Simulation summary

r2SCAN+rVV10//rev-vdW-DF2 run on adsorbed AlF on the Al/Rh-terminated (110) surface of RhAl, supercell area of 1.01 nm² (remark: not checked against measurements) finished: mean adsorption energy per adsorbate (negative if bound) (1.0 per nm²) = -3.43 eV, mean adsorption energy per adsorbate (negative if bound) (4.0 per nm²) = -3.47 eV, mean adsorption energy per adsorbate (negative if bound) (5.9 per nm²) = -3.49 eV, mean adsorption energy per adsorbate (negative if bound) (7.9 per nm²) = -3.43 eV, mean adsorption energy per adsorbate (negative if bound) (9.9 per nm²) = -3.31 eV, mean adsorption energy per adsorbate (negative if bound) (10.9 per nm²) = -3.19 eV
rev-vdW-DF2 run on Mo_Ir in Ir(111) (site depth 2.2 Å) finished: height of Mo above the clean surface's top atoms = -2.12 Å, displacement of Mo from the lattice site = 0.06 Å, distance from Mo to the nearest Ir = 2.64 Å, Bader charge of Mo = 1.16 e, largest displacement of a host atom = 0.04 Å
HSE06 on r2SCAN geometries run on GaN (P63mc) with S on 6.25% of the N sites (2.7×10²¹ cm⁻³), periodic array of neutral dopants, at the undoped r2SCAN lattice, no spin-orbit coupling (remark: not checked against measurements) finished: calculated band gap of the undoped host = 3.199 eV
r2SCAN with semicore states run on a-InGaZnO4, O atom (bonded to 2 In and 1 Zn at 2.01 to 2.06 Å), quenched structure 7, no defects (remark: such values missed their lab check; a learned potential made the glass) finished: quadrupole coupling C_Q of ¹⁷O = 3.17 MHz
rev-vdW-DF2 on r2SCAN+rVV10 geometries run on one Ne atom on free-standing monolayer h-BN with a ten-atom hole (two fused rings) whose 8 rim atoms each carry one H, the relaxed defect's two sides differ, and one is called the upper (remark: r2SCAN+rVV10 missed its lab check on the few such cases measured) finished: adsorption energy (in its physisorption well on the upper side, negative if bound) = -0.040 eV
scalar-relativistic PBE0 run on two-atom system of uncharged Cl and Rb in free space, energy: CM frame, scattering: classical, potential: repulsive part, state: lowest found (remark: not checked against measurements) finished: momentum-transfer cross section (at 100 eV) = 4.23 Å², momentum-transfer cross section (at 300 eV) = 2.45 Å², momentum-transfer cross section (at 1000 eV) = 1.16 Å², momentum-transfer cross section (at 3000 eV) = 0.553 Å²
r2SCAN+rVV10 run on amorphous SiO2 with 4.1 OH per nm², band of the twist of CH2 bonded to C and N (mixed with the rock of CH3 bonded to C; 3 modes per cell) at the reacting site before the step O-H* + O-Hf(NEtMe)3* → (O)2Hf(NEtMe)2* + HNEtMe (earlier: Hf(NEtMe)4 binds at O-H and loses NEtMe as HNEtMe), 1.5 nm² cell (remark: such values missed their lab check in r2SCAN+rVV10; one small patch, and a learned potential made the glass) finished: harmonic wavenumber of the band's lowest mode = 1292 cm-1, harmonic wavenumber of the band's highest mode = 1334 cm-1
a mean-field microkinetic model on rev-vdW-DF2 (worse than guessing on published processes) run on thermal ALD of Mo on Mo(110) from MoCp(CO)2(NO), then HCHO, doses: 10 Pa for 2 s then 100 Pa for 10 s, with 5 s purges (remark: this model missed its lab check; the model has no sink for the precursor's carbon, so any that stays limits growth; saturation is unsure, as dense layers rebuild the surface; no growth of Mo, with solid C favoured; that may be false, as this functional puts deposition too far uphill; not yet steady) finished: net Mo growth per cycle (200 °C) = 0.00 atoms/nm²
DFT-r2SCAN run on Na on Ta's site in amorphous Ta2N, mean over sites (remark: not checked against measurements; a learned potential made the glass) finished: substitution energy (against bulk Na and bulk Ta) = 1.85 eV
PBEsol on HSE06 geometries run on monoclinic ZrO2 [P21/c, monoclinic], Sn replacing Zr (SnZr), charge +1, spin 1/2, about C1 symmetry, nucleus: Zr with 7 O at 2.05 to 2.27 Å, 2.27 Å from the atom with the most spin finished: quadrupole coupling eQVzz/h of ⁹¹Zr = -31.3 MHz, net spin on the atom (in its Voronoi cell) = -0.010 electrons
PBE0-D3(BJ)/SMD//B3LYP-D4 run on HF2⁻-induced splitting of Si(OH)3-GeH3 (SiGe model cluster) at its Si–Ge bond under aqueous conditions, 3 additional explicit H₂O, etchant at 1 mol L⁻¹, associative reaction path (remark: this method missed its lab check; ωB97M-V's barriers for Ge and SiGe are far above those from measured etch rates) finished: Gibbs energy barrier at 25 °C (largest rise from the reactants or any minimum reached first) = 47.5 kJ/mol, log10 of the Eyring rate per bond in s⁻¹ (25 °C, 1 mol/L of etchant) = 4.5
rev-vdW-DF2 run on CHCHCO/Ru(0001) adsorption system (remark: this method missed its lab check) finished: formation energy (against CH4(g), H2O(g) and H2(g)) = 2.67 eV
optB88-vdW//r2SCAN+rVV10 run on dimerized Ge(100)-(2×1) surface saturated with one H atom per dimer atom, reaction Ge-H* + BCl3 → Ge-BCl2* + HCl, surface cell area 1.28 nm² (remark: not checked against measurements) finished: reaction energy (from the separated reactants to the adsorbed products) = 0.19 eV, reaction energy (from the separated reactants to the separated products) = 0.42 eV, desorption energy of the gaseous product = 0.22 eV
r2SCAN-D4/SMD//B3LYP-D4 with no outer waters run on aqueous conversion of [MoOF(OH)3]⁻ (distorted square pyramidal, doublet) to [MoOF(OH)3(H2O)]⁻ (octahedral, doublet), any H2O consumed or released counted as liquid water (remark: not checked against measurements) finished: standard Gibbs energy change at 25 °C = 15.8 kJ/mol
LAK on r2SCAN geometries run on non-crystalline Ga-Zn oxide of metal composition Ga:Zn = 1:1, Ga atom (neighbours O at 1.83, 1.84, 1.87 and 1.93 Å; nearest metal Zn at 3.07 Å; 4.59 Å from the defect) at an O vacancy (charge +1; the missing O was bonded to 2 Ga and 1 Zn; nearest metals Ga at 1.7 Å, Ga at 2.9 Å, Zn at 3.0 Å, Ga at 3.0 Å and Ga at 3.7 Å) (remark: not checked against measurements; a learned potential made the glass; the isotropic part lacks core polarization; this form is never the stable one in HSE06) finished: isotropic ⁶⁹Ga hyperfine coupling = 84.5 MHz, principal ⁶⁹Ga hyperfine value (smallest in size) = 81.7 MHz, principal ⁶⁹Ga hyperfine value (middle in size) = 82.4 MHz, principal ⁶⁹Ga hyperfine value (largest in size) = 89.4 MHz
r2SCAN-D4/SMD//B3LYP-D4 run on aqueous-phase Si–N bond breaking by HF in silicon nitride modeled by the Si(OH)3-N(SiH3)2 cluster, 3 additional explicit H₂O, etchant at 1 mol L⁻¹, associative reaction path (remark: this method missed its lab check; ωB97M-V's Si-N barriers are far below those from measured etch rates) finished: Gibbs energy barrier at 25 °C (largest rise from the reactants or any minimum reached first) = 55.0 kJ/mol, log10 of the Eyring rate per bond in s⁻¹ (25 °C, 1 mol/L of etchant) = 3.2
r2SCAN-D4//PBE0-D3(BJ) run on gas-phase reaction Ag(OEt) → Ag(OH) + C2H4 (remark: not checked against measurements) finished: reaction enthalpy at 298 K = 68.5 kJ/mol
PBEsol (partly with r2SCAN force constants) + T-matrix and Boltzmann transport run on 3C-SiC [F-43m, cubic], B replacing Si (BSi), N_defect = 1e20 cm^-3, charge state -1, free-carrier scattering omitted (remark: the same calculation in r2SCAN missed its lab check on dopants that give free carriers; the defect's scattering is probably a little low) finished: mean phonon-defect scattering rate (2 THz) = 0.030 ns⁻¹, mean phonon-defect scattering rate (3 THz) = 0.16 ns⁻¹, mean phonon-defect scattering rate (4 THz) = 0.53 ns⁻¹, mean phonon-defect scattering rate (6 THz) = 3.0 ns⁻¹, mean phonon-defect scattering rate (8 THz) = 16 ns⁻¹, mean phonon-defect scattering rate (12 THz) = 92 ns⁻¹
PBEsol at r2SCAN's lattice run on alpha-Al2O3 [R-3c, rhombohedral], Ge-C pair (GeAl–CO), charge state -1, C1 symmetry finished: bond length C-Ge (at the defect) = 1.770 Å
binary-encounter-Bethe (BEB) theory on Hartree-Fock orbitals with an ωB97M-V threshold run on gaseous ZnEt(OSiMe3), name: ethyl(trimethylsiloxo)zinc (remark: not checked against measurements) finished: total electron-impact ionization cross section at 70 eV = 21.0 Å², total electron-impact ionization cross section at 100 eV = 20.7 Å², total electron-impact ionization cross section at 200 eV = 16.8 Å², total electron-impact ionization cross section at 500 eV = 10.2 Å², total electron-impact ionization cross section at 1000 eV = 6.29 Å²
DFT-PBEsol run on diffusion of the Ni vacancy in bulk CsCl-type NiAl (remark: not checked against measurements) finished: migration barrier = 2.64 eV
ωB97M-V//ωB97X-D3(BJ) run on gaseous TeO(OH)2, name: dihydroxooxotellurium (remark: not checked against measurements) finished: vertical ionization energy = 10.43 eV, adiabatic ionization energy = 9.97 eV, adiabatic electron affinity = 1.17 eV, anion vertical detachment energy = 2.87 eV
PBE0-D3(BJ)//ωB97X-D3(BJ) run on the gas-phase dissociative electron attachment e⁻ + SnMe3(NC4H8) → SnMe3 + NC4H8⁻, ligand: pyrrolidino (remark: not checked against measurements) finished: thermochemical threshold energy at 0 K = 2.12 eV
harmonic transition-state theory on optB88-vdW//rev-vdW-DF2 run on CHCHCCHCHC* fragmentation step giving CCHCHC* + C2H2* on an W(110) slab (remark: the same calculation in rev-vdW-DF2 missed its lab check on barriers) finished: log10 of the forward rate constant in s⁻¹ (200 °C) = 9.1, log10 of the forward rate constant in s⁻¹ (300 °C) = 9.8, log10 of the forward rate constant in s⁻¹ (400 °C) = 10.3, log10 of the backward rate constant in s⁻¹ (300 °C, per site at unit coverages) = -0.5
optB88-vdW//rev-vdW-DF2 run on adlayer of Cp on Ni-terminated δ-Ni2Si(100) (axes b < a < c), supercell area of 1.57 nm² (remark: not checked against measurements) finished: mean formation energy per adsorbate (4.5 per nm², against CH4(g) and H2(g)) = 5.47 eV
r2SCAN + T-matrix and Boltzmann transport run on diamond cubic Si, substitutional Nb (NbSi), -1 charge state with 2 unpaired e⁻, excluding scattering by free carriers (remark: this method missed its lab check on dopants that give free carriers; leaves out scattering by the defect's spin or reorientation) finished: lattice thermal conductivity at 300 K (1e17 defects/cm³) = 164 W/(m K), lattice thermal conductivity at 300 K (1e18 defects/cm³) = 158 W/(m K), lattice thermal conductivity at 300 K (1e19 defects/cm³) = 129 W/(m K), lattice thermal conductivity at 300 K (1e20 defects/cm³) = 69.1 W/(m K)
CCSD(T)//ωB97X-D3(BJ) run on gas-phase CHClI2 fragmenting into CClI2 and atomic hydrogen (remark: not checked against measurements) finished: bond dissociation energy at 0 K = 3.88 eV
r2SCAN+rVV10 run on wurtzite GaN with Ca on 8.33% of the cation sites and Ge on 8.33% of the cation sites, stress-free, one quasi-random Ga40Ca4Ge4N48 cell (remark: not checked against measurements) finished: longitudinal sound speed along c at open circuit = 7.71 km/s
r2SCAN+rVV10 run on a free-standing (010) film of 5 cation layers cut from antipolar orthorhombic (Pbca) Hf0.5Zr0.5O2, indexed on a 10.0 × 5.2 × 5.1 Å cell, Hf and Zr in alternate planes, bare (remark: this method missed its lab check) finished: change from the bulk in the spacing between cation layers 1 and 2 (counted from the face with the higher vacuum level) = -3.7 %, change from the bulk in the spacing between cation layers 2 and 3 (counted from the face with the higher vacuum level) = 0.3 %, change from the bulk in the spacing between cation layers 3 and 4 (counted from the face with the higher vacuum level) = 1.0 %, change from the bulk in the spacing between cation layers 4 and 5 (counted from the face with the higher vacuum level) = -2.7 %
r2SCAN+rVV10 run on ferroelectric orthorhombic (Pca2_1) HfO2 with 4.69% uncompensated oxygen vacancies (per O site), σ = 0, Hf32O61 simulation cell, monodomain, direction 1 = longest axis, direction 3 = +P defined from the fluorite structure (remark: not checked against measurements) finished: piezoelectric constant e33 = -1.80 C/m², piezoelectric constant e31 = -1.36 C/m², piezoelectric constant e32 = -1.42 C/m², piezoelectric constant e15 = -0.16 C/m², piezoelectric constant e24 = 0.66 C/m²
DFT-r2SCAN run on TiSi2 [Fddd, orthorhombic], C54 phase, b < a < c, uniaxial tension along [011], all other stress components relaxed (remark: not checked against measurements; approximate; only a few wavevectors were tested) finished: true stress at the first instability (an elastic one) = 25.9 GPa, engineering tensile strain at the first instability = 12.2 %
rev-vdW-DF2 run on N adatom layer on N/Ti-terminated TiN(100), supercell area of 1.07 nm² (remark: not checked against measurements) finished: mean formation energy per adsorbate (0.9 per nm², against N2(g)) = 1.00 eV